Simulation summary

Task: estimate the r²SCAN+D3(BJ)-ATM result for TaReS3Te (P3m1).
Answer: heat of formation -0.7 eV per atom

Q: What does PBEsol give for BaSb2O6 (barium antimonate) (P-31m) (biaxial ε∥ = +2.4%, (0001) plane)?
A: The lowest zone-centre optic mode frequency (negative when imaginary) is 90.84 1/cm.

Task: estimate the PBEsol result for SrCaHf2O6 (P4/mmm).
Answer: heat of formation -3.3 eV per atom

Q: What does optB88-vdW give for SbO2 (antimony tetroxide) (Fm-3m) (P = 16 GPa)?
A: The density of states at the Fermi level is 0.449 states/eV per atom and the average Fermi velocity is 4.087 10⁵ m/s.